Computed values

LiIr2O6 in P321
functional: r²SCAN
volume per atom: 9.7 A^3/atom